Crystal  Symmetry  lab value  Theory  Remark  Result
CaMn(BO3)2  R-3  -  r2SCAN+rVV10  -  largest atomic moment 2.53 μB; magnetisation 0.00 T; lead of parallel spins over the best other order -1 meV per magnetic atom
spinel MnGa₂O₄  -  ordered moment = 3.6 μB (cubic, for Mn, 4.2 K)  r2SCAN+U  -  largest atomic moment 4.05 μB; magnetisation 0.00 T; lead of parallel spins over the best other order -24 meV per magnetic atom
intermetallic Ta₃Ru₈Sn₅  No. 166  -  r2SCAN  -  largest atomic moment 0.66 μB; magnetisation 0.13 T; size of the spin polarisation at Fermi level 80 %; lead of parallel spins over the best other order 7 meV per magnetic atom
VTe4  P4/mcc  -  r2SCAN+rVV10  -  largest atomic moment 1.83 μB; magnetisation 0.00 T; lead of parallel spins over the best other order -58 meV per magnetic atom
BaGd₄Si₃O₁₃  No. 173  -  r2SCAN  the magnetic order is undecided  largest atomic moment 6.87 μB; magnetisation 0.00 T; lead of parallel spins over the best other order 0.0 meV per magnetic atom
double perovskite La₂NiPtO₆  -  -  HSE06  -  largest atomic moment 1.69 μB; magnetisation 0.00 T; lead of parallel spins over the best other order -4 meV per magnetic atom
strontium nickel oxide Sr₂NiO₄  No. 139  -  r2SCAN+U  -  largest atomic moment 0.85 μB; magnetisation 0.00 T; size of the spin polarisation at Fermi level 100 %; lead of parallel spins over the best other order 9 meV per magnetic atom
Ni12FeO13  R-3  -  r2SCAN+U  -  largest atomic moment 3.41 μB; magnetisation 0.00 T; lead of parallel spins over the best other order -104 meV per magnetic atom
KFeP₂O₇  No. 14  -  r2SCAN+U  -  largest atomic moment 4.06 μB; magnetisation 0.00 T; lead of parallel spins over the best other order -13 meV per magnetic atom
calcium nitride Ca₂N  No. 205  -  r2SCAN+rVV10  -  largest atomic moment 0.05 μB; magnetisation 0.00 T; lead of parallel spins over the best other order -12.1 meV per magnetic atom
GdBi₁₁O₁₂(SO₃)₆  No. 1  -  r2SCAN  the magnetic order is undecided  largest atomic moment 6.88 μB; magnetisation 0.12 T; lead of parallel spins over the best other order 0.0 meV per magnetic atom
EuSb₁₁As₁₂Te₃₅I  No. 8  -  r2SCAN+rVV10  the magnetic order is undecided  largest atomic moment 6.78 μB; magnetisation 0.04 T; lead of parallel spins over the best other order 0.0 meV per magnetic atom